First-principles data

According to SevenNet-0 (machine-learned potential), Mn₆Co₅Ni (Immm) has a cell volume per atom of 12.3 Å^3/atom.
According to DFT-r2SCAN, O on the N site (site 3 of 3) in Ga₄N₃P (Pm) (1 in 12) has a lattice parameter a of 5.469 Å, a unit cell dimension b of 3.374 Å, a c-axis lattice parameter of 5.873 Å, an average of the 4 shortest interatomic distances from the doping site of 2.091 Å and a per-atom volume change ΔV/V_0 of 1.194 %.
At the BEEF-vdW level, In₂NAs(110) surface (Pmc2₁) (13.5 Å film) (remark: doubtful: it includes the strain energy of another functional's geometry) shows a surface energy per unit area of 0.47 J/m².
According to GAM, the (110) surface of TiRhCoSn (F-43m) (6.5 Å film) (remark: not the ground state; doubtful) has a work function of 4.14 eV.